With r²SCAN, we obtain for Sn3Ge8Si3 (P1) a N(E) within ~0.4 eV of E_F of 0.055 states/eV per atom.
With r²SCAN, we obtain for Ta8Ag (I4/mmm) a N(E) within ~0.4 eV of E_F of 0.866 states/eV per atom.
Calculations on ordered Hf2.5Zr1.5InBi (Imm2) with GGA-PBEsol yield a N(E) within ~0.4 eV of E_F of 0.771 states/eV per atom and an energy of mixing ΔE_mix (reference states: Hf4InBi and Zr4InBi, both in space group Cmmm) of 0.245 meV atom⁻¹.
With r²SCAN, we obtain for Ge_Rh^0 in SrPdRhGe2 (P4/nmm) (supercell of 30 atoms) a N(E) within ~0.4 eV of E_F of 0.429 states/eV per atom.